DFT results

compound & space group & system & theory & remark & isotropic hyperfine interaction with the ²⁹Si nucleus [MHz] & anisotropic HF interaction constant b for ²⁹Si (defined by A∥ = a + 2b) [MHz] \\
\hline
diamond cubic Si & Fd-3m & Y on Si's site, charge 0, spin 1/2, about C1 symmetry, nucleus: Si with 4 Si at 2.35 to 2.36 Å, 5.33 Å from the atom with the most spin & PBEsol on HSE06 geometries & sensitive to the k-mesh; the isotropic part lacks core polarization & -19.0 & -1.68 \\
β-silicon nitride & - & Ti interstitial, charge +1, spin 3/2, about S6 symmetry, nucleus: Si with 4 N at 1.71 to 1.76 Å, 2.82 Å from the atom with the most spin, mean of 6 alike & DD-PBE0 on HSE06 geometries & the isotropic part lacks core polarization & -0.15 & -0.83 \\
4H-silicon carbide & - & B incorporated on the C sublattice next to an O interstitial, 4H polytype, charge +2, spin 1/2, on the quasi-cubic site of C, about Cs symmetry, nucleus: Si with 4 C at 1.88 to 1.90 Å, 2.91 Å from the atom with the most spin & PBEsol on HSE06 geometries & the isotropic part lacks core polarization & 4.57 & -2.35 \\
alpha-quartz SiO2 & P3221 & Sc on Si's site, charge 0, spin 1/2, about C1 symmetry, nucleus: Si with 4 O at 1.60 to 1.63 Å, 3.47 Å from the atom with the most spin & r²SCAN on HSE06 geometries & HSE06, which gave the structure, may spread the hole too far; the isotropic part lacks core polarization & 3.88 & -0.42 \\